DFT results

Within r2SCAN meta-GGA, cleavage through a sheet of interstitial H in the (111) plane of Ir in Fm-3m (5.21 H per nm² or 1 per 3 primitive cells of the plane, neutral cell, cut between atomic planes 2.22 Å apart) is found to have an E_seg per H atom (bulk → relaxed cleavage surface, negative values weaken cohesion) of -1.62 eV and a change in relaxed work of separation ΔW_sep/W_sep,0 relative to the pure crystal of -26.8 %.